First-principles data

formula, space group, case, theory, DOS near EF (about ±0.4 eV) [states/eV per atom]
Ti3S5Te, P3m1, "tellurium-site antimony, site fraction 1/4", HSE06+D3(BJ), 0.222
LaScCuNi3 intermetallic, P3m1, -, vdW-DF-cx, 0.830
Li2Tl, Cmcm, -, r2SCAN+SOC, 0.274
iridium platinum silicide IrPtSi, F-43m, "silicon-site germanium, site fraction 1/8", vdW-DF3-opt1, 0.324